First-principles data

tetragonal magnesium cobalt hydride by DFT-r2SCAN => net moment 0.0 μB/atom